DFT-PBE predicts that NbTaLi₂O₆ in R3 has a ΔH_mix relative to LiTaO₃ (R3c) and LiNbO₃ (R3c) of 2.263 meV per atom.